Calculated properties

1. ordered Mg0.5Hg0.5S (110) (space group Pmc21, No. 26), 10.6 Å film: PBEsol+D3 (remark: doubtful: it includes the strain energy of another functional's geometry) surface energy 0.6 J/m²
2. Ag4Sn (space group I4/m), (101) surface, 3.5 Å film: HSE06 (remark: doubtful: it includes the strain energy of another functional's geometry) surface energy 0.8 J/m²
3. CdSSeZn (100) (space group Pmn21, No. 31), 4.0 Å film: PET-OMat-S (machine-learned potential) surface energy 0.2 J/m²
4. ClCsF6 (11-20) (space group R-3m, No. 166), 8.6 Å film: PET-MAD-S 1.6 (machine-learned potential) surface energy 0.1 J/m²
5. Br6Cs2Ta (110) (space group Fm-3m, No. 225), 3.8 Å film: HSE06 (remark: doubtful: it includes the strain energy of another functional's geometry) surface energy 0.1 J/m²
6. AgAlGa2La (100) (space group I-4m2, No. 119), 6.4 Å film: r²SCAN surface energy 1.3 J/m²
7. AsMgPd2 (001) (space group Cmcm, No. 63), 10.8 Å film: r²SCAN surface energy 1.4 J/m²
8. BaS3 (space group Aea2), (100) surface, 10.3 Å film: HSE06 surface energy 0.3 J/m²
9. Nb2O6Ta (101) (space group P42/mnm, No. 136), 8.6 Å film: HSE06 (remark: doubtful: it includes the strain energy of another functional's geometry) surface energy 1.5 J/m²
10. GeHfN2O (010) (space group Cc, No. 9), 9.3 Å film: r²SCAN (remark: doubtful: the cells may differ in a second way, such as a distortion that only some of them made, so their differences needn't come from the stated change) surface energy 1.5 J/m²
11. F5InTi (010) (space group Imm2, No. 44), 8.9 Å film: HSE12 (remark: doubtful: it includes the strain energy of another functional's geometry) surface energy 0.0 J/m²
12. ordered Mg1.5Zn0.5Au (101) (space group P4/mmm, No. 123), 9.4 Å film: LDA (remark: doubtful: it includes the strain energy of another functional's geometry) surface energy 1.5 J/m²